DFT results

formula, space group, functional, result, measured
KBi2Cl8, "Cmmm, orthorhombic", r2SCAN+rVV10, V/N 28 Å3/atom, -
EuAlTeO6, "P312, trigonal", r2SCAN, onset of opposite-spin states below the top of the valence band 0.35 eV; opposite-spin conduction band edge above the CBM 3.44 eV, -
Sc3ZnAl3, "Imm2, orthorhombic", r2SCAN, "Sc 3d electron count per atom (filled states) 1.9; scandium 3d band centre (filled states only, Fermi level at zero) -1.39 eV; Zn 3d electron count per atom (filled states) 9.9; zinc 3d band centre (filled states only, Fermi level at zero) -7.47 eV; Al 3p electron count per atom (filled states) 2.6; aluminum 3p band centre (filled states only, Fermi level at zero) -2.58 eV", -
NaCaP3O9, "P-1, triclinic", r2SCAN, elastic shear modulus 30.6 GPa; E 78.5 GPa; Poisson's ratio 0.28; theoretical density 2.86 g/cm3; inverse volume compressibility 57.3 GPa; AU 1.4, "density 2.865 g/cm³ (triclinic, crystalline polyphosphate fibre)"